| compound | symmetry | case | method | near-Fermi-level density of states (DOS, window half-width ≈ 0.2 eV) [states/eV per atom] | mean biaxial stress (tension positive) [GPa] |
|---|---|---|---|---|---|
| Mg3Pd4Ga2 | P-3m1, trigonal | (0001) in-plane biaxial strain of -2.4% | SOGGA | 0.369 | -6.957 |